perovskite SrTiO3 with 2 Y for Sr and 2 Al for Ti in 8 formula units, one quasi-random cell, stress-free, space group P1, pseudocubic axes a ≤ b ≤ c; PBEsol on r2SCAN+rVV10 geometries (remark: not checked against measurements); ⟨Z*aa⟩ of Y 3.86 e; average Z*bb(Y) 4.03 e; avg. Y Born effective charge (BEC, cc component) 3.88 e; ⟨Z*aa⟩ of Sr 2.59 e; average Z*bb(Sr) 2.55 e; avg. Sr Born effective charge (BEC, cc component) 2.61 e